DFT results

* adsorbed Ru(CO)5 on Al/Ru-terminated RuAl(110): detailed balance with unit sticking on optB88-vdW//rev-vdW-DF2 (remark: the same calculation in rev-vdW-DF2 missed its lab check on binding energies; a pose with a barely broken bond is lower; some starts fell apart, so it may be short-lived) log10 of the desorption rate constant in s⁻¹ (200 °C) -23.4, log10 of the desorption rate constant in s⁻¹ (300 °C) -16.0, log10 of the desorption rate constant in s⁻¹ (400 °C) -10.8
* Al(CH3)2I adsorbed on the ZrAl3(110) surface, D0₂₃ structure, Al-terminated: detailed balance with unit sticking on r2SCAN+rVV10//rev-vdW-DF2 (remark: the same calculation in rev-vdW-DF2 missed its lab check on binding energies; some starts fell apart, so it may be short-lived) log10 of the desorption rate constant in s⁻¹ (200 °C) 1.8, log10 of the desorption rate constant in s⁻¹ (300 °C) 4.6, log10 of the desorption rate constant in s⁻¹ (400 °C) 6.5
* Al(dmap)(CH3)2 adsorbed on Al-terminated Ni2Al3(10-11), dmap: 1-dimethylamino-2-propoxide: detailed balance with unit sticking on optB88-vdW//rev-vdW-DF2 (remark: the same calculation in rev-vdW-DF2 missed its lab check on binding energies) log10 of the desorption rate constant in s⁻¹ (200 °C) 1.1, log10 of the desorption rate constant in s⁻¹ (300 °C) 4.1, log10 of the desorption rate constant in s⁻¹ (400 °C) 6.1
* AlH3(N(CH3)3) adsorbed on Al-terminated NiAl(100): detailed balance with unit sticking on optB88-vdW//rev-vdW-DF2 (remark: the same calculation in rev-vdW-DF2 missed its lab check on binding energies) log10 of the desorption rate constant in s⁻¹ (200 °C) -10.6, log10 of the desorption rate constant in s⁻¹ (300 °C) -5.7, log10 of the desorption rate constant in s⁻¹ (400 °C) -2.2
* CH3C(CH2)NCH2 adsorbed on Ni/Si-terminated NiSi(010) (axes b < a < c): detailed balance with unit sticking on RPBE//rev-vdW-DF2 (remark: the same calculation in rev-vdW-DF2 missed its lab check on binding energies) log10 of the desorption rate constant in s⁻¹ (200 °C) -2.7, log10 of the desorption rate constant in s⁻¹ (300 °C) 1.1, log10 of the desorption rate constant in s⁻¹ (400 °C) 3.7
* Al(CH3)I2 adsorbed on η2-CuAl(001) terminated by Al and Cu (axes b < c < a): detailed balance with unit sticking on r2SCAN+rVV10//rev-vdW-DF2 (remark: the same calculation in rev-vdW-DF2 missed its lab check on binding energies) log10 of the desorption rate constant in s⁻¹ (200 °C) -7.1, log10 of the desorption rate constant in s⁻¹ (300 °C) -2.8, log10 of the desorption rate constant in s⁻¹ (400 °C) 0.1
* cyclo-CH2CH2CH2CH2CH2CH2CHCH adsorbed on Ir(100): detailed balance with unit sticking on RPBE//rev-vdW-DF2 (remark: the same calculation in rev-vdW-DF2 missed its lab check on binding energies) log10 of the desorption rate constant in s⁻¹ (200 °C) 12.0, log10 of the desorption rate constant in s⁻¹ (300 °C) 13.0, log10 of the desorption rate constant in s⁻¹ (400 °C) 13.7
* CH3NH2 on the Al/Cu-terminated (101) facet of the θ phase of CuAl2: detailed balance with unit sticking on rev-vdW-DF2 (remark: this method missed its lab check on binding energies) log10 of the desorption rate constant in s⁻¹ (200 °C) 5.9, log10 of the desorption rate constant in s⁻¹ (300 °C) 7.7, log10 of the desorption rate constant in s⁻¹ (400 °C) 8.9